## RhPtCu2 (R3m), (11-20) surface, 4.0 Å film
r²SCAN results
work function: 4.67 eV

## (110)-oriented tetragonal intermetallic Co5Pt4 surface (I4/mmm), 11.1 Å thick film
HSE results
remark: doubtful: it includes the strain energy of another functional's geometry
surface energy: 1.07 J/m²

## triclinic MgMnVP2O8F2 (P-1)
HSE results
remark: doubtful
theoretical widest gap near the Fermi level: 1.643 eV

## ScAgGa (Immm)
BEEF-vdW results
density of states within about 0.2 eV of the Fermi level: 0.735 states/eV per atom

## (100)-oriented orthorhombic intermetallic Mn3Ga2Al surface (Cmmm), 7.6 Å thick film
WC results
remark: doubtful
density of states within about 0.2 eV of the Fermi level: 0.831 states/eV per atom
spin polarisation near the Fermi level: -10.60 %

## monoclinic Sr4O3F2 (C2/m)
GGA-PBEsol results
energy of formation: -3.14 eV per atom

## trigonal intermetallic TaNb2Fe8Al (P3m1)
GGA-PBEsol results
remark: doubtful
density of states within about 0.4 eV of the Fermi level: 1.199 states/eV per atom
spin polarisation near the Fermi level: -1.34 %
largest spin moment on one atom: 1.079 μB

## (100)-oriented monoclinic intermetallic LaAgCu surface (C2/m), 8.1 Å thick film
GGA-PBEsol results
density of states within about 0.2 eV of the Fermi level: 0.882 states/eV per atom

## orthorhombic Cd2Zn2S3Se (Fmm2), neutral sulfur interstitial (S_{i}), 32-atom supercell, elemental reference states
rev-vdW-DF2 results
remark: doubtful: it includes the strain energy of another functional's geometry
defect formation energy: 1.39 eV

## (110)-oriented tetragonal intermetallic RuPt2Ni2Al5 surface (P4mm), 8.5 Å thick film
HSE results
theoretical band gap: 0.00 eV

## ReOF2 (C2/m), sheet, 2 layers
r²SCAN results
theoretical band gap: 0.00 eV

## (10-10)-oriented hexagonal intermetallic Mg3RhCu2In3 surface (P-62m), 6.6 Å thick film
HSE results
density of states within about 0.2 eV of the Fermi level: 0.347 states/eV per atom